{"compound": "hafnon (HfO4Si)", "system": "silicon–boron complex (Si_Hf–B_Si), most favourable atomic arrangement for each defect charge", "method": "HSE06 hybrid DFT", "remark": "not checked against measurements", "relaxation volume (charge -2, Fermi level at the valence band top) [Å³]": -2.3, "relaxation volume (charge -2, Fermi level at the conduction band bottom) [Å³]": -10.2}
{"compound": "wurtzite BeO", "space_group": "#186", "system": "hydrogen–lithium complex (H_i–Li_Be), most favourable atomic arrangement for each defect charge", "method": "DD-r2SCAN", "remark": "not checked against measurements", "relaxation volume (charge +1, Fermi level at the valence band top) [Å³]": 7.0, "relaxation volume (charge +1, Fermi level at the conduction band bottom) [Å³]": 15.1, "slope of the formation energy with tensile biaxial strain in the (001) plane (charge +1, Fermi level at the valence band top) [meV/%]": -101, "slope of the formation energy with tensile strain under uniaxial stress along [100] (charge +1, Fermi level at the valence band top, minimum over orientations) [meV/%]": -41, "slope of the formation energy with tensile strain under uniaxial stress along [100] (charge +1, Fermi level at the valence band top, maximum over orientations) [meV/%]": -36}